Crystal, Space group, System, Method, Remark, Result
Zr₃ZnAl₂, "P4/mmm, no. 123", -, r2SCAN meta-GGA, -, density of states N(E) averaged over approximately EF ± 0.2 eV 0.817 states/eV per atom; orientationally averaged unscreened plasma frequency 4.564 eV; unscreened plasma energy in the basal plane 5.104 eV; c-axis Drude plasma frequency 3.226 eV; orientation-averaged ρλ product 10.32 10⁻¹⁶ Ω m²; in-plane ρ0 × λ (⊥ c) 8.152 10⁻¹⁶ Ω m²
BaAgZnAl₂, "Imm2, no. 44", -, AM05, -, density of states N(E) averaged over approximately EF ± 0.2 eV 0.645 states/eV per atom
Au3Sn, Pmmn, -, DFT (PBEsol), -, density of states N(E) averaged over approximately EF ± 0.2 eV 0.257 states/eV per atom
Pd₆Ge₂Si, "P6̄2m, no. 189", constrained to the Ni₆Ge₂Si lattice, optPBE-vdW, doubtful: it relaxed to a cell whose proportions differ from the given one's by over 8%, density of states N(E) averaged over approximately EF ± 0.2 eV 0.186 states/eV per atom
ordered NiTe₀.₂₅S₀.₇₅, "Pm, no. 6", constrained to the Be₄TeS₃ lattice, r2SCAN+rVV10, -, density of states N(E) averaged over approximately EF ± 0.2 eV 0.741 states/eV per atom
IrRh₃, "Pm3̄m, no. 221", -, r2SCAN meta-GGA, -, density of states N(E) averaged over approximately EF ± 0.2 eV 1.216 states/eV per atom; average vF 5.106 10⁵ m/s; orientationally averaged unscreened plasma frequency 9.581 eV; orientation-averaged ρλ product 3.607 10⁻¹⁶ Ω m²
AgZnGaSe3, Cm, -, DFT-LDA, -, density of states N(E) averaged over approximately EF ± 0.2 eV 0.029 states/eV per atom
LuCo2Ge2, I4/mmm, -1.5% uniaxial strain along [001], HISS, -, density of states N(E) averaged over approximately EF ± 0.2 eV 0.188 states/eV per atom; energy difference ΔE with respect to the unstrained lattice 2.437 meV per atom; tension-positive uniaxial stress -3.558 GPa
TaZrC₂, "Pmmn, no. 59", constrained to the TaNbC₂ lattice, DFT-LDA, -, density of states N(E) averaged over approximately EF ± 0.2 eV 0.270 states/eV per atom
PdCu₂, "Fd3̄m, no. 227", -, AM05, -, density of states N(E) averaged over approximately EF ± 0.2 eV 0.351 states/eV per atom
Hf2Sn, Cmmm, -, HSEsol, -, density of states N(E) averaged over approximately EF ± 0.2 eV 0.464 states/eV per atom; Voigt–Reuss–Hill shear modulus 59.32 GPa; isotropic Young's modulus in the Voigt–Reuss–Hill (VRH) scheme 153.2 GPa; Poisson's ratio νH in the Hill approximation 0.291; isotropic aggregate VP 4.013 km s⁻¹; S-wave velocity of the polycrystalline material 2.177 km s⁻¹
BePbSb₂, "I4̄2d, no. 122", "(100) biaxial strain, ε = +1%", AM05, -, density of states N(E) averaged over approximately EF ± 0.2 eV 0.145 states/eV per atom; energy difference ΔE with respect to the unstrained lattice 1.139 meV per atom; mean in-plane stress σ∥ (positive = tensile) 0.647 GPa